Ru (101̄4) grain boundary with S at interstitial site 1 by LDA (SIESTA, on a learned potential's structure, single-ζ) => grain boundary specific resistivity 0.5536 fΩ m²
Σ5(210) grain boundary in rhodium with hydrogen occupying interstice 2 and chlorine replacing the host atom at the spacious site by LDA (SIESTA, on a learned potential's structure, single-ζ) => grain boundary specific resistivity 0.8429 fΩ m²